Calculated properties

HfFe5 (F-43m), at 7.5 GPa / PBEsol / density of states within about 0.2 eV of the Fermi level 0.980 states/eV per atom / spin polarisation near the Fermi level -24.98 % / largest spin moment on one atom 2.764 μB